{"formula": "(113) Cu2La4Te3 surface", "sg": "C2/m", "xc": "r²SCAN", "surface formation energy [J m⁻²]": 0.62}
{"formula": "SnGe2O6", "sg": "P42/mnm", "xc": "r2SCAN+rVV10", "computed band gap [eV]": 2.03}
{"formula": "Li2BaSrGa2N4", "sg": "P21/c", "xc": "r2SCAN+U ΔSCF, scaled to measurement", "est. first 4f-to-5d transition energy of Ce(III) in absorption [eV]": 2.28}
{"formula": "(110) Ru2GdSi surface", "sg": "Cmcm", "xc": "r²SCAN", "surface formation energy [J m⁻²]": 1.82}
{"formula": "NbSb3O8", "sg": "P-1", "xc": "r²SCAN", "average volume per atom [Å³/atom]": 13.4}
{"formula": "SnZn14Cd7Mg13Se35", "sg": "P1", "xc": "HSEsol", "computed band gap [eV]": 1.33}
{"formula": "BiAlO4", "sg": "I41md", "xc": "r²SCAN", "density [g/cm3]": 7.38, "energy relative to competing phases [meV per atom]": 97, "E_coh per atom [eV per atom]": 4.72}
{"formula": "AlNdLa2Br3", "sg": "P4/mmm", "xc": "r2SCAN+rVV10", "density [g/cm3]": 5.05, "energy relative to competing phases [meV per atom]": 10, "N(EF) [per eV per atom]": 0.21}
{"formula": "V5Ag8K2Rb5O20", "sg": "C2", "xc": "r2SCAN+rVV10", "remark": "or more", "largest principal value of the conduction-band effective mass tensor [m_e]": 50, "largest principal effective mass of holes [m_e]": 50}
{"formula": "(10-14) BiLa2S surface", "sg": "R-3m", "xc": "r2SCAN+rVV10", "surface formation energy [J m⁻²]": 0.67}
{"formula": "HfAlTe3", "sg": "P-3m1", "case": "spin-paired calculation", "xc": "r2SCAN+rVV10", "formation energy [eV per atom]": -0.65}
{"formula": "As2O3", "sg": "Cc", "xc": "HSE06", "computed band gap [eV]": 5.24, "experiment": "As2O3 (phase not stated): band gap = 4.0 eV (approximate value)"}